First-principles data

intermetallic Ca8Rh (No. 225)
functional: PBEsol
isotropic shear modulus μ (Hill approximation): 8.84 GPa
modulus of elasticity (Hill average): 23.06 GPa
c11: 26.89 GPa
c12: 15.89 GPa
c44: 12.16 GPa
Poisson's ratio from the Hill-averaged bulk and shear moduli: 0.303

intermetallic IrPd3 (No. 139), (100)-oriented surface, 5.8 Å thick film
functional: r2SCAN+SOC
DOS near EF (about ±0.2 eV): 1.486 states/eV per atom